Computed values

Calculations on karrooite (magnesium dititanate) ((001)-plane biaxial strain: +2%) with rigid-ion Morse (force field) yield an E(ε) − E(0) of 9.519 meV atom⁻¹ and an average in-plane stress (tensile positive) of 6.327 GPa.
Calculations on NiCoFe (space group P2/m, No. 10) (+0.8% uniaxial deformation along [001]) with EAM (force field) yield an E(ε) − E(0) of 0.566 meV atom⁻¹ and a uniaxial stress (tension positive) of 2.012 GPa.
With MACE-MPA-0 (machine-learned potential), we obtain for CoAg (space group P-6m2) (-2% uniaxial strain along [11-20]) an E(ε) − E(0) of 3.050 meV atom⁻¹ and a uniaxial stress (tension positive) of -3.467 GPa.
With RPBE, we obtain for Mg₂HgCdSe₄ (space group Pmm2, No. 25) (+3% shear deformation between [010] and [100]) an E(ε) − E(0) of 0.773 meV atom⁻¹ and a tangential stress of 0.280 GPa.
With SevenNet-0 (machine-learned potential), we obtain for Fe4SnSi3 (space group R3) (+1% uniaxial strain along [0001]) an E(ε) − E(0) of 0.537 meV atom⁻¹ and a uniaxial stress (tension positive) of 1.370 GPa.
With DFT-r2SCAN, we obtain for W₃Nb₃C₂N₄ (space group Cm, No. 8) ((001)-plane biaxial strain: +2.25%) (remark: doubtful) an E(ε) − E(0) of 22.70 meV atom⁻¹.
With PET-MAD-S 1.6 (machine-learned potential), we obtain for Sn₄GeS₃Te₂ (space group Cm, No. 8) (+4.5% uniaxial deformation along [010]) an E(ε) − E(0) of 7.500 meV atom⁻¹ and a uniaxial stress (tension positive) of 1.937 GPa.
Calculations on A15 V3Ga (space group Pm-3n) (+2.25% shear strain between [110] and [001]) with CHGNet 0.3.0 (machine-learned potential) yield an E(ε) − E(0) of 0.599 meV atom⁻¹ and a tangential stress of 0.618 GPa.